First-principles data

- AgCu7 (I4/mmm), (100) surface, 9.1 Å film: GGA-PBEsol work function φ 4.55 eV
- Rh2Pt (Pnma, #62), (100) surface, 5.4 Å thick film: r²SCAN work function φ 4.96 eV
- La2PTe (R3m), (11-20) surface, 17.0 Å film: r²SCAN work function φ 2.77 eV
- Sc2SnN (R-3m, #166), (11-20) surface, 8.2 Å thick film: r²SCAN+D3(BJ) work function φ 3.31 eV
- Ti2Sn3S6Se4 (C2/m, #12), atomically thin sheet, number of layers: 1: HSE06+D3(BJ) work function φ 6.15 eV
- U2Pt2In (P4/mbm, #127), (100) surface, 3.8 Å thick film: HSE (remark: not the ground state; doubtful) work function φ 3.48 eV
- K2CuNbSe4 (Fddd), (100) surface, 7.1 Å film: BEEF-vdW (remark: doubtful: a missing or small moment may come from starting with too little spin, or none) work function φ 4.12 eV
- MoCr8 (I4/mmm, #139), (101) surface, 5.4 Å thick film: DFT-LDA work function φ 3.92 eV
- Nb2W5 (R-3m, #166), (0001) surface, 12.9 Å thick film: r²SCAN work function φ 4.22 eV
- La2RuSi (R3m, #160), (11-20) surface, 8.4 Å thick film: HSE work function φ 3.01 eV
- Rh2Ga2Ge (P-3m1, #164), (10-10) surface, 10.7 Å thick film: r²SCAN+D3(BJ)-ATM work function φ 4.61 eV
- Sc6Sn2N (Fm-3m, #225), (111) surface, 20.5 Å thick film: r²SCAN work function φ 3.83 eV